Tl2O2(CO3) (space group Fmm2) by r²SCAN+rVV10 -> magnetic moment 0.0 μB/atom
Fe2CeCP (space group Cmcm, no. 63) by r2SCAN -> magnetic moment 0.0 μB/atom